Simulation summary

formula  case  method  remark  result
Ge-Si bond oxidation in an aqueous medium with H2O2 as the oxidizing agent (SiGe represented by a Ge(SiH3)2(OH)-SiH3 cluster)  3 further explicit waters, etchant at 1 mol/L, an alternative to the lowest path found, multistep oxidation  LC-ωPBE-D3(BJ)/SMD//B3LYP-D4  this method missed its lab check; rough, as a constrained structure stands in for a saddle; ωB97M-V's barriers for Ge and SiGe are far above those from measured etch rates  Gibbs free energy barrier at 25 °C (largest rise from the reactants or any preceding minimum) 119.3 kJ mol⁻¹
cubic diamond (carbon)  substitutional O dopant (OC), charge -1, Cs but nearly C2v symmetry  RPBE at r2SCAN's lattice  -  mean O–C distance (defect O to 2 C neighbours) 1.418 Å